First-principles data

## GaAl2PAs2 in Imm2, on the lattice of InAl2PAs2
PBE results
average electron effective mass: 0.08 m_e

## ordered In0.5Ga0.5Se0.75Te0.25, nanosheet, +3% biaxial strain in its plane
HSE06@PBE results
remark: doubtful
conduction band minimum below the vacuum level: 4.19 eV

## NdAl2BO6 in R32
PBEsol results
remark: not the ground state
net spin moment: 0.30 Bohr magnetons per atom

## MoCoNiCu in I-4m2, +2.25% shear strain between [110] and [001]
PET-MAD-S 1.6 (machine-learned potential) results
E_strained − E_unstrained: 2.098 meV/atom
shearing stress: 2.582 GPa

## ordered MoS0.25Se1.75 in Cm, +2.4% biaxial strain in the (100) plane, other dimensions held
PBE+D3(BJ) results
average electron effective mass: 0.72 m_e

## Ba4Zr3TaO12 in Im-3m
MACE-MPA-0 (machine-learned potential) results
ΔE_f: -3.31 eV atom⁻¹

## PdNb2Te6, sheet
LDA results
electron work function: 4.98 eV

## Gd4GeSb7 in P1
PBE+U results
unit-cell edge length a: 4.179 Å
cell length b: 7.470 Å
c lattice constant: 10.66 Å